a free-standing (011) film of 4 cation layers cut from polar orthorhombic (Pca21) Hf0.5Zr0.5O2, polar axis c, Hf and Zr in alternate planes, with 3 H2O taken up on each face and 1 × (H⁺ taken off on the positive face and H⁺ added on the negative face) per 37 Å² cell | r²SCAN+rVV10 (remark: not checked against measurements) | surface excess stress parallel to the cell edge of length 5.25 Å (positive values indicate tension): -0.42 N/m | transverse surface stress (90° to the 5.25 Å cell axis, tensile > 0): 0.48 N/m | absolute value of the shear surface stress τxy with x parallel to the 5.25 Å lattice vector: 0.01 N/m